harmonic transition-state theory on rev-vdW-DF2 predicts that the reaction Al(CH3CH(CH2)CH3)3Cl* + Cu* → Al(CH3CH(CH2)CH3)2Cl* + Cu(CH3CH(CH2)CH3)* on Al/Cu-terminated θ-CuAl2(101) (remark: this method missed its lab check on barriers; only an estimate, as no saddle converged) has a lg(kf/s⁻¹) at 200 °C, site-normalised, unit coverages of 7.3, a lg(kf/s⁻¹) at 300 °C, site-normalised, unit coverages of 8.3 and a lg(kf/s⁻¹) at 400 °C, site-normalised, unit coverages of 9.1.
rev-vdW-DF2 gives Ru(PF3)/RuAl(110) with mixed Al/Ru termination (remark: this method missed its lab check) an energy of formation from Ru(s), HF(g), PH3(g) and H2(g) of -1.34 eV.
ωB97M-V/SMD//B3LYP-D4 with no outer waters gives [Pb(C5H7O2)(OH)] (solvent: water) (distorted trigonal pyramidal, singlet, ligand bound by 2 carbonyl O; ligand, in any protonation state: acetylacetonate) a Pb IAO atomic charge of 1.26 e, an intrinsic atomic orbital charge on the acetylacetonate ligand of -0.59 e, an IAO partial charge of the OH ligand of -0.67 e and an IAO partial charge of the most positively charged hydrogen atom of 0.363 e.
r2SCAN-D4/SMD//B3LYP-D4 predicts that the aqueous cleavage of the Si-Ge bond of Si(OH)F2-GeH3 (a cluster model of SiGe) by F⁻ (3 further explicit waters, etchant at 1 mol/L, associative path) (remark: this method missed its lab check) has a Gibbs free energy of the reactant complex relative to the separated reactants at 25 °C of 7.9 kJ/mol, a free energy of intermediate 1 (adduct) at 25 °C with respect to the separated reactants of -13.8 kJ/mol, a Gibbs energy at 25 °C of the second transition state, where the silicon–germanium bond breaks, referenced to infinitely separated reactants of 33.3 kJ/mol, a second-intermediate free energy referenced to the free reactants (bond broken, entering group bonded to the centre, 25 °C) of 11.3 kJ/mol, a G_rel of intermediate 3 (bond cleaved, new substituent on the central atom, 25 °C, zero at isolated reactants) of 18.4 kJ/mol and a relative free energy of the product complex (PC) at 25 °C, with the sum of the isolated reactants set to zero of -107.6 kJ/mol.
DFT-r2SCAN gives S at the O position in monoclinic hafnium oxide (O site (3 × Hf, 2.04–2.14 Å), q = +4) (remark: metastable, as the same atoms form a lower defect) an atoms-in-molecules (AIM) charge of one oxygen atom 3.6 Å from the defect's center of -1.29 e, an atoms-in-molecules (AIM) charge of one oxygen atom 3.7 Å from the defect's center of -1.35 e, an atoms-in-molecules (AIM) charge of one hafnium atom 3.8 Å from the defect's center of 2.65 e and an atoms-in-molecules (AIM) charge of one oxygen atom 4.1 Å from the defect's center of -1.32 e.
DFT-r2SCAN predicts that Fe at the Al position in Al7BN8 (space group Cm, No. 8) (atomically ordered alloy, substitution at the 4b Wyckoff site, 4 neighbouring N atoms, average site–N distance 1.90 Å) has a shortest Fe–N bond length, q = -1 of 2.01 Å, a displacement of Fe from the lattice site in charge state -1 of 0.10 Å, a shortest Fe–N bond length, q = -2 of 2.00 Å and a displacement of Fe from the lattice site in charge state -2 of 0.38 Å.
HSE06-D3(BJ)//r2SCAN+rVV10 gives the etch step (*Si)(*SiH)SiI2 + HI(g) → (*Si)SiI3 + *SiH2 (HI breaking the Si-Si chain bond; once the site has reacted with 1 HI) on Si(110) with a monolayer of H (one on each outermost Si atom) (simulation cell of 1.25 nm²) (remark: not checked against measurements; other bonds change too) a reaction energy ΔEr (product relative to isolated reactants) of -1.52 eV.
LAK on r2SCAN geometries gives a Zn atom (bonded to 4 O; 2.77 Å from the defect) at an O vacancy with one H 3.9 Å away (charge -1; as H on metal; the missing O was bonded to 1 Ga and 3 Zn; the metals nearest to the vacant site are Ga at 1.6 Å, Zn at 1.6 Å, Ga at 2.0 Å, Ga at 3.2 Å and Ga at 3.3 Å) in amorphous In-Ga-Zn-O (In:Ga:Zn = 1:3:2) (remark: such values missed their lab check; a learned potential made the glass; it may ionize in a larger cell; metals trap two of the electrons, and in HSE06 such forms are almost never as stable as charge +1) an electric quadrupole interaction constant C_Q(⁶⁷Zn) of -22.2 MHz.